DFT results

Q: What does RPBE//r2SCAN+rVV10 give for the reaction O-Sb(NMe2)2* + H2O → O-Sb(NMe2)(OH)* + HNMe2 (co-reactant's ligand exchange; following O-H* + Sb(NMe2)3 → O-Sb(NMe2)2* + HNMe2; the grafted Sb is bonded to one O of the surface) on SiO2(101) surface (α-cristobalite) bearing 4.9 OH/nm² as single silanols (surface cell area 1.63 nm²) (remark: r2SCAN+rVV10 missed its lab check on barriers; a higher saddle may lie on the way; other bonds change too; the saddle covers only a later part of the step; the saddle covers only part of the step)?
A: The reverse activation energy from the adsorbed products is 0.45 eV.

Task: estimate the RPBE//r2SCAN+rVV10 result for the etch step *GaF2 + F2(g) → *GaF2-F + F (on 1 P), where F is shared with Ga (F2 splitting its F-F bond; once the site has reacted with 2 F2) on (110) face of GaP with no preadsorbed species (1.25 nm² supercell) (remark: not checked against measurements; a barrierless path may exist; a higher saddle may lie on the way; a lower path may exist; a surface atom is also pulled from its site; the molecule first splits at other atoms; the saddle covers only a later part of the step; the saddle covers only part of the step).
Answer: backward activation energy E_a,b 0.15 eV